a-ZrO2 on a-Al2O3, O atom (bonded to 3 Zr at 2.03 to 2.19 Å; 2.3 Å from the defect's centre; 1.5 Å into the amorphous ZrO2 from the interface) at an O vacancy (charge 0; 0.1 Å into the amorphous Al2O3 from the interface) in a stack by PBEsol ΔSCF on HSE06 geometries (remark: atoms' shifts narrowly missed their lab check; one small model of the interface) → O 1s BE shift vs. the same atom without the defect 0.16 eV, O 1s ΔBE, initial-state part (with defect minus without, same atom) 0.18 eV, final-state (screening) contribution to the O 1s binding energy shift relative to the same atom in the defect-free structure -0.02 eV
RuAl (ruthenium monoaluminide) (space group Pm-3m, No. 221), pair of Mn atoms, each substituting for Al,, CsCl-type structure, 108-site supercell, pair separation 3.02 Å (ideal site separation 2.98 Å), 4 shared host neighbours, parallel moments by r²SCAN → change in total relaxation volume on association of the two defects 0.1 Å^3, maximum displacement d_max of the host atoms 0.02 angstrom, net Bader charge of manganese 0.71 e, shortest manganese-ruthenium distance 2.56 angstrom, offset Δr(Mn) from the lattice site 0.02 angstrom
saddle point for the gas-phase ReF6 + SiH2I2 → ReF5I + SiH2FI ligand-exchange reaction, doublet pathway by ωB97X-D3(BJ) → d(Si–F) of the forming bond 1.79 angstrom, Mayer bond order of the incipient Si···F bond 0.62
F diffusion along the (10-11)[1-210] symmetric tilt grain boundary in hcp Ru by GGA-PBEsol (remark: the same calculation in r2SCAN missed its lab check) → energy difference between substitutional F and the most stable state of F there 0.00 eV, energy of the F–vacancy pair on the Ru lattice sites above the F ground-state configuration there 0.78 eV, interstitial F energy relative to the most stable F site there 0.75 eV